triclinic C₁₀H₉FN₂O₄ (P1̄) was studied in r²SCAN+rVV10, where its ΔE_hull equals 400 meV per atom, its cohesive energy equals 4.89 eV per atom and its D_calc equals 1.75 g/cm3.